{"formula": "CoHf2Sn(010)", "sg": "P21/m, no. 11", "case": "film thickness 3.6 Å", "xc": "r2SCAN", "density of electronic states g(E) within roughly 0.2 eV on either side of the Fermi level [states/eV per atom]": 0.838}
{"formula": "Ru2PtAg", "sg": "R3m", "case": "(11-20) surface, 4.1 Å film", "xc": "r2SCAN+SOC", "calculated Eg [eV]": 0.00}
{"formula": "CdI2", "sg": "P-3m1, no. 164", "case": "atomically thin sheet, 2L", "xc": "HSE03", "average electron effective mass [mₑ]": 0.44}
{"formula": "NbRu6Ta2Ti3", "sg": "I4mm, no. 107", "xc": "r2SCAN+SOC", "density of electronic states g(E) within roughly 0.4 eV on either side of the Fermi level [states/eV per atom]": 1.026}
{"formula": "Ag2S5Sr2Zr(010)", "sg": "C2/m, no. 12", "case": "film thickness 5.8 Å", "xc": "HSE06", "calculated min. direct gap [eV]": 1.046}
{"formula": "AuCu3-type Pd3Y", "case": "neutral missing Pd atom, in the palladium-rich limit, using a cell of 32 atoms", "xc": "HSE06", "remark": "doubtful: it includes the strain energy of another functional's geometry", "defect formation enthalpy ΔHf [eV]": 1.84}
{"formula": "BaCu2Sb2(100)", "sg": "P4/nmm, no. 129", "case": "film thickness 6.9 Å", "xc": "HSE06", "electron work function [eV]": 4.01}
{"formula": "BiIn", "sg": "P4/nmm, no. 129", "case": "Hf dopant on an In site, sublattice concentration 1/16", "xc": "r2SCAN", "density of electronic states g(E) within roughly 0.4 eV on either side of the Fermi level [states/eV per atom]": 0.271}